Task: estimate the DFT (r2SCAN) result for Tl23Cd(P2O7)6 in R3.
Answer: theoretical density 7.41 g/cc, E_hull (compound itself excluded from the hull) 27 meV atom⁻¹ and cohesive energy of the solid 4.45 eV/atom

Q: What does DFT (r2SCAN) give for HfCd in P4mm?
A: The theoretical density is 11.33 g/cc, the E_hull (compound itself excluded from the hull) is 10 meV atom⁻¹, the cohesive energy of the solid is 3.80 eV/atom and the Fermi-level density of states is 0.50 per eV per atom.

Task: estimate the DFT (r2SCAN) result for Ti2MoB4C in R3m.
Answer: theoretical density 5.73 g/cc, E_hull (compound itself excluded from the hull) 31 meV atom⁻¹, cohesive energy of the solid 6.76 eV/atom and Fermi-level density of states 0.20 per eV per atom

Q: What does r2SCAN+rVV10 give for In32GeBi30Te in P-43m?
A: The theoretical density is 7.02 g/cc, the E_hull (compound itself excluded from the hull) is 4 meV atom⁻¹, the cohesive energy of the solid is 2.67 eV/atom and the Fermi-level density of states is 0.01 per eV per atom.

Q: What does DFT-PBEsol give for Cs3Ba7N in P4/mbm?
A: The theoretical density is 3.34 g/cc and the Fermi-level density of states is 1.72 per eV per atom.

Task: estimate the DFT (r2SCAN) result for BaLaZr2AsO5 in P4/nmm.
Answer: theoretical density 5.94 g/cc, E_hull (compound itself excluded from the hull) 103 meV atom⁻¹ and cohesive energy of the solid 6.62 eV/atom

Task: estimate the DFT (r2SCAN) result for Cs2BeSiTe2Se2 in C2.
Answer: theoretical density 4.05 g/cc, E_hull (compound itself excluded from the hull) 26 meV atom⁻¹ and cohesive energy of the solid 3.36 eV/atom

Q: What does r2SCAN+rVV10 give for WMoTe4 in P-6m2?
A: The theoretical density is 8.52 g/cc, the E_hull (compound itself excluded from the hull) is 15 meV atom⁻¹ and the cohesive energy of the solid is 4.26 eV/atom.

Task: estimate the DFT (r2SCAN) result for Co12Zn4N3 in Im-3m.
Answer: theoretical density 8.41 g/cc, E_hull (compound itself excluded from the hull) 47 meV atom⁻¹, cohesive energy of the solid 4.05 eV/atom and Fermi-level density of states 0.30 per eV per atom

Q: What does DFT (r2SCAN) give for AgSn2Te3 in P4/mmm?
A: The theoretical density is 6.84 g/cc, the E_hull (compound itself excluded from the hull) is 50 meV atom⁻¹, the cohesive energy of the solid is 2.87 eV/atom and the Fermi-level density of states is 0.46 per eV per atom.

Task: estimate the DFT (r2SCAN) result for ZrSn in P4/mmm.
Answer: theoretical density 7.82 g/cc, cohesive energy of the solid 4.91 eV/atom and Fermi-level density of states 0.457 per eV per atom

Task: estimate the r2SCAN+rVV10 result for Zn5Te4S in Imm2.
Answer: theoretical density 5.52 g/cc, E_hull (compound itself excluded from the hull) 30 meV atom⁻¹ and cohesive energy of the solid 2.74 eV/atom

Task: estimate the DFT (r2SCAN) result for Zr2(CN2)N2 in P63/mmc.
Answer: theoretical density 4.73 g/cc, E_hull (compound itself excluded from the hull) -74 meV atom⁻¹ and cohesive energy of the solid 6.73 eV/atom

When CaGeO3 (P-1) is measured, the density is 3.75 g/cm³ (wollastonite type).
Q: What does DFT (r2SCAN) give for CaGeO3 wollastonite in P-1?
A: The theoretical density is 3.69 g/cc, the E_hull (compound itself excluded from the hull) is 12 meV atom⁻¹ and the cohesive energy of the solid is 5.42 eV/atom.

Task: estimate the r2SCAN+rVV10 result for V14Mo14PoO76 in R3.
Answer: theoretical density 3.93 g/cc, E_hull (compound itself excluded from the hull) 130 meV atom⁻¹ and cohesive energy of the solid 5.70 eV/atom

Q: What does DFT (r2SCAN) give for LuNi in Cmcm?
A: The theoretical density is 10.53 g/cc, the cohesive energy of the solid is 4.94 eV/atom and the Fermi-level density of states is 0.63 per eV per atom.

Experimentally, BaMgSi (P4/nmm) has a density of 3.81 g/cm³ (anti-PbFCl type, directly measured density).
Q: What does DFT-PBEsol give for BaMgSi in P4/nmm?
A: The theoretical density is 3.85 g/cc and the Fermi-level density of states is 0.11 per eV per atom.

Task: estimate the DFT (r2SCAN) result for Y3AmGe3 in R3c.
Answer: theoretical density 6.88 g/cc, E_hull (compound itself excluded from the hull) 43 meV atom⁻¹, cohesive energy of the solid 4.64 eV/atom and Fermi-level density of states 0.65 per eV per atom

Q: What does DFT (r2SCAN) give for Ti3MoN4 in I-43m?
A: The theoretical density is 6.36 g/cc, the E_hull (compound itself excluded from the hull) is 45 meV atom⁻¹ and the cohesive energy of the solid is 6.40 eV/atom.

Q: What does DFT (r2SCAN) give for Pb3Gd2Zr3O12 in Im-3m?
A: The theoretical density is 7.90 g/cc and the cohesive energy of the solid is 6.18 eV/atom.

Q: What does r2SCAN+rVV10 give for BiAsTe3 in P21/m?
A: The theoretical density is 6.72 g/cc, the E_hull (compound itself excluded from the hull) is 56 meV atom⁻¹ and the cohesive energy of the solid is 2.69 eV/atom.

Task: estimate the DFT (r2SCAN) result for AcGe in Cmcm.
Answer: theoretical density 8.22 g/cc, cohesive energy of the solid 4.50 eV/atom and Fermi-level density of states 0.544 per eV per atom

Task: estimate the DFT (r2SCAN) result for Zn2SbBr2 in P21.
Answer: theoretical density 4.98 g/cc, E_hull (compound itself excluded from the hull) 20 meV atom⁻¹ and cohesive energy of the solid 2.27 eV/atom

Q: What does DFT (r2SCAN) give for Co2NiSi6 in P-3m1?
A: The theoretical density is 5.05 g/cc, the E_hull (compound itself excluded from the hull) is 1 meV atom⁻¹, the cohesive energy of the solid is 5.10 eV/atom and the Fermi-level density of states is 0.22 per eV per atom.